Q: What does PET-MAD-S 1.6 (machine-learned potential) give for orthorhombic ordered Cd0.2Mg0.8S0.4Se0.6 in Imm2?
A: The ΔH_f is -1.40 eV atom⁻¹.

Task: estimate the r2SCAN+D3(BJ) result for monoclinic NbOClBr2 in C2.
Answer: lowest Γ-point phonon frequency excluding acoustic modes (imaginary reported as negative) 38.49 cm⁻¹

Task: estimate the r2SCAN result for Hg4Se3Te in R-3m (remark: doubtful).
Answer: D(E) averaged from about 0.2 eV below to about 0.2 eV above E_F 0.446 states/eV per atom

Task: estimate the LAK result for monoclinic Sr2PbGe3Sb3As in Cm (remark: doubtful: it includes the strain energy of another functional's geometry).
Answer: Sr2Ge4Sb3As–Sr2Pb4Sb3As mixing energy (Cm endmembers as reference) 22.86 meV atom⁻¹